DFT results

transition-state theory on r2SCAN+rVV10 predicts that the reaction MoOF4 → MoF4* + O* at a full inhibitor layer of acetic acid (bound by AcOH → C2H3O2* + ½ H2; 7.4 per nm²) on bare W(110) (1.48 nm² cell, gas at 10 Pa) (remark: not checked against measurements; each molecule is taken to wait as the bound ion; from a constrained structure, not a true saddle; the adsorbed precursor is ionized, so this holds only at about one per cell; the inhibitors move aside, over an unknown barrier; the product can fall back, so it assumes a further step that takes 1 s; with estimated vibrations) has a log10 of the net turnover frequency in s⁻¹ at 250 °C, neglecting competing reactions of -8.8, a log10 of the net turnover frequency in s⁻¹ at 400 °C, neglecting competing reactions of -6.1 and a log10 of the net turnover frequency in s⁻¹ at 550 °C, neglecting competing reactions of -6.1.

transition-state theory on HSE06-D3(BJ)//r2SCAN+rVV10 predicts that the reaction O-[C4H12NSi]* + Hf(NMe2)4 → O-Hf(NMe2)3* + [C4H12NSi]NMe2 (Hf(NMe2)4 = tetrakis(dimethylamido)hafnium) at a full inhibitor layer of bis(dimethylamino)dimethylsilane (bound by SiMe2(NMe2)2 + H* → SiC4H12N* + C2H7N; 2.1 per nm²), less one molecule per cell, on amorphous SiO₂ surface bearing 4.1 OH groups per nm² (1.45 nm² cell, gas at 10 Pa) (remark: not checked against measurements; one patch of a glass that a learned potential made; the reference layer relaxed to a lower form; the slab has a lower form; with estimated vibrations) has a log10 of the net turnover frequency in s⁻¹ at 150 °C, neglecting competing reactions of -16.8, a log10 of the net turnover frequency in s⁻¹ at 250 °C, neglecting competing reactions of -14.6 and a log10 of the net turnover frequency in s⁻¹ at 350 °C, neglecting competing reactions of -13.1.